r²SCAN + one-dimensional multiphonon theory with HSE06 coupling gives rhodium at an interstitial site (Rhᵢ) in wurtzite GaN (net spin 0 μB at charge +3 and 1 μB at charge +2) (remark: from an extrapolated curve; other routes probably dominate; depends on where the coupling is taken; such values missed their lab check badly, and real capture can be far faster) a σn(T = 300 K) for direct multiphonon capture of an electron at a defect of charge +3 of 1.4e-18 cm².